| compound | system | theory | mean N–Si distance over 3 neighbors of the defect N atom in a 64-site cell with one k-point [Å] | mean B–Si distance over 3 neighbors of the defect B atom in a 64-site cell with one k-point [Å] | net spin magnetic moment [μ_B] |
|---|---|---|---|---|---|
| silicon-I | boron-nitrogen pair (B_Si–N_Si), C3v-symmetric defect, net charge -1 | r2SCAN | 1.847 | 2.018 | 1 |